Calculated properties

When F at the Σ3 (111)[1-10] symmetric tilt grain boundary in bcc Mo (interstitial, 1.45 solute atoms per nm²) is calculated with PBEsol + Landauer transport (remark: the same calculation in r2SCAN missed its lab check on pure metals' clean boundaries; may not be converged), the solute contribution to the specific grain boundary resistance is 0.032 fΩ m², the resistance–area product (RA) is 0.803 fΩ m², the average reflection probability R is 50.1 % and the area-normalised Landauer conductance, G/A is 0.6242 ×10¹⁵ S/m².